First-principles data

compound	space group	case	method	remark	formation enthalpy [eV]
Pt5Nb4Ge5	P1	neutral niobium monovacancy (V_Nb), 28-atom supercell, referenced to the pure elements	DFT (PBEsol)	doubtful: it relaxed to a cell whose proportions differ from the given one's by over 8%	3.47
Au2Pd5V	I4/mmm	neutral palladium antisite on the vanadium site (Pd_V), 32-atom supercell, referenced to the pure elements	DFT (PBEsol)	doubtful: it relaxed to a cell whose proportions differ from the given one's by over 8%	0.82
Cd2K2STe2	C2/m	neutral oxygen at an interstitial site (O_i), 28-atom supercell, referenced to the pure elements	HSE06 hybrid DFT	-	-0.45
Zn10Ni2Sc	P-1	neutral scandium antisite on the nickel site (Sc_Ni) (site 2 of 2), 26-atom supercell, referenced to the pure elements	HSE06 hybrid DFT	doubtful: it includes the strain energy of another functional's geometry	1.36
In3Zn2La2	P21/m	neutral indium monovacancy (V_In) (6-fold site), 28-atom supercell, referenced to the pure elements	r2SCAN meta-GGA	-	1.95
AuRbCsP	Amm2	neutral gold antisite on the cesium site (Au_Cs), 32-atom supercell, referenced to the pure elements	DFT (PBEsol)	-	0.53
Ba2Mg4Sn3Bi	P-4m2	neutral Mg vacancy (site 2 of 3), 30-atom cell, from the pure elements	HSE06 hybrid DFT	doubtful: it includes the strain energy of another functional's geometry	2.01
SnSi3C2Ge2	C2	neutral tin monovacancy (V_Sn), 32-atom supercell, referenced to the pure elements	optB88-vdW	doubtful: it includes the strain energy of another functional's geometry	1.53
InScS3	-	neutral sulfur monovacancy (V_S) (next to 1 In and 2 Sc) in a sheet, 20-atom supercell, referenced to the pure elements	BLYP	-	1.44
Hf3C2Si	P63/mmc	neutral hafnium monovacancy (V_Hf) (6-fold site), 36-atom supercell, referenced to the pure elements	r2SCAN meta-GGA	-	7.43
Zn11IrLa	P-1	neutral zinc monovacancy (V_Zn) (next to 1 Ir, 1 La and 12 Zn), 26-atom supercell, referenced to the pure elements	DFT (PBEsol)	-	1.18
LaAcK2S4	P2/m	neutral actinium monovacancy (V_Ac), 32-atom supercell, referenced to the pure elements	r2SCAN meta-GGA	-	10.94